formula	system	theory	remark	result
cubic SrTiO3 (Pm-3m) with Ge on 6.25% of the Ti sites (1.0×10²¹ cm⁻³)	periodic array of neutral dopants, at the undoped r2SCAN lattice, no spin-orbit coupling	TASK on r2SCAN geometries	not checked against measurements	number of free carriers per dopant in the host's bands 0.00
Sn_Zn-doped MgZnO$_2$ (Pmc2_1, 3.12% of Zn sites, 6.6×10^20 cm^-3)	ordered alloy phase, periodic dopants in the neutral charge state, undoped r2SCAN lattice vectors, spin-orbit effects omitted	LAK on r2SCAN geometries	not checked against measurements; one dopant per cell can't show mixed charge states	number of free carriers per dopant in the host's bands 0.00
As-doped InGaZnO$_4$ (R3m, 11.1% of In sites substituted, 1.4×10²¹ cm⁻³)	Ga/Zn layer-ordered crystal, periodic neutral dopants on C$_s$ sites, pristine r2SCAN cell, no SOC	LAK on r2SCAN geometries	not checked against measurements; another form is close in energy, and other methods may prefer it; one dopant per cell can't show mixed charge states	number of free carriers per dopant in the host's bands 0.00
P63mc GaN containing 1.2×10²¹ cm⁻³ of In_Ga substitutional defects (2.78% of Ga sites)	without spin-orbit coupling, periodic arrangement of neutral dopant atoms, undoped bulk r2SCAN cell dimensions	HSE06 on r2SCAN geometries	not checked against measurements	number of free carriers per dopant in the host's bands 0.00; computed band gap of the undoped host 3.199 eV; computed gap between the doped cell's filled and empty bands (at the sampled k-points) 3.144 eV
2H-phase MoTe$_2$ (P63/mmc) with 2.08% Si-for-Te substitution (dopant concentration 5.4×10²⁰ cm⁻³)	layered bulk, periodic dopants (q = 0), undoped r2SCAN+rVV10 cell, w/o SOC	r2SCAN on r2SCAN+rVV10 geometries	not checked against measurements; one dopant per cell can't show mixed charge states	number of free carriers per dopant in the host's bands 0.00
GaAs (F-43m) with Zr on 6.25% of the Ga sites (1.4×10²¹ cm⁻³)	periodic array of neutral dopants, at the undoped r2SCAN lattice, no spin-orbit coupling	LAK on r2SCAN geometries	not checked against measurements; one dopant per cell can't show mixed charge states	number of free carriers per dopant in the host's bands 0.00
4H-SiC (space group P6₃mc) in which O replaces 2.78% of the C atoms (1.3×10²¹ cm⁻³)	ordered array of neutral impurities on quasi-cubic (k) sites, 4 nearest-neighbor Si, pure host's r2SCAN lattice, local symmetry C$_{1h}$, spin-orbit coupling neglected	HSE06 on r2SCAN geometries	not checked against measurements; another form is close in energy, and other methods may prefer it; one dopant per cell can't show mixed charge states	number of free carriers per dopant in the host's bands 0.00
Si-doped AlSb (F-43m, 6.25% of Al sites substituted, 1.1×10²¹ cm⁻³)	periodic impurity array (q = 0), undoped r2SCAN+rVV10 latt. params., w/o SOC	TASK on r2SCAN geometries	not checked against measurements; one dopant per cell can't show mixed charge states	number of free carriers per dopant in the host's bands 0.00
InSb (F-43m) with Bi on 6.25% of the Sb sites (9.0×10²⁰ cm⁻³)	periodic array of neutral dopants, at the undoped r2SCAN+rVV10 lattice, no spin-orbit coupling	LAK on r2SCAN geometries	not checked against measurements	number of free carriers per dopant in the host's bands 0.00
P63mc ZnO containing 2.6×10²¹ cm⁻³ of Mn_Zn substitutional defects (6.25% of Zn sites)	without spin-orbit coupling, periodic arrangement of neutral dopant atoms, undoped bulk r2SCAN cell dimensions	DFT-r2SCAN	not checked against measurements; one dopant per cell can't show mixed charge states	number of free carriers per dopant in the host's bands 0.00
P3̅m1 HfS$_2$ with V at 3.1×10²⁰ cm⁻³ on 2.08% of Hf sites	layered bulk, periodic dopants (q = 0), undoped r2SCAN+rVV10 cell, w/o SOC	TASK on r2SCAN+rVV10 geometries	not checked against measurements; one dopant per cell can't show mixed charge states	number of free carriers per dopant in the host's bands 0.00
2H-phase WSe$_2$ (P63/mmc) with 4.17% Os-for-W substitution (dopant concentration 6.7×10²⁰ cm⁻³)	bulk, neutral dopants in a periodic supercell, pristine r2SCAN+rVV10 lattice constants, C2v site symmetry, SOC neglected	TASK on r2SCAN+rVV10 geometries	not checked against measurements; one dopant per cell can't show mixed charge states	number of free carriers per dopant in the host's bands 0.00